DFT results

Crystal, Symmetry, Method, Calculated band gap [eV]
lanthanum platinum aluminum silicide La2PtAlSi2, No. 44, PBE, 0.00
Zn8Se3STe4, No. 119, HSE06@PBE, 1.84